DFT results

We ran PBEsol ΔSCF on r²SCAN+rVV10 geometries on a surface Ta atom (bonded to 5 N, and to O of the adsorbate; 0.2 Å below the adsorbate-free surface's top heavy atom) beside intact adsorbed MoOCl4 on bare cubic TaN(100), distorted (coverage 0.65 per nm²) (remark: its lab check passed, but had no case like this; the thin slab distorts; the surface is metastable, as it has a lower form; partly dissociated, with a bond stretched by over 18%; the slab is probably too thin, so it may be 0.4 eV off; at best metastable, as a reacted form is lower) and found that its core-level Ta 4f7/2 binding-energy shift (relative to the substrate's own line) is 0.09 eV.